Simulation summary

Crystal, System, Theory, Remark, Stable defect charge from VBM to CBM of amorphous InGa3Zn2O8 [e]
Sn substituting for Ga near the a-Al2O3/a-InGa3Zn2O8 interface, "site in the amorphous InGa3Zn2O8 film, 2.2 Å off interface 1, CN = 4 (O)", TASK, one site in one model; shallow levels aren't counted, 1